Calculated properties

Q: What does r2SCAN+rVV10 on rev-vdW-DF2 geometries give for an ordered monolayer of the phosphonic acid C10H6F17O3P (R-PO(OH)2 → RPO3H* + ½ H2, R = 1H,1H,2H,2H-perfluorodecyl) on Cu(111) (clean surface) (surface density 3.64 molecules per nm², 2 in each cell) (remark: not checked against measurements)?
A: The ΔE_rxn per molecule (vs uncoated surface + gas, negative if favourable) is -2.44 eV and the work function of the bare surface is 4.93 eV.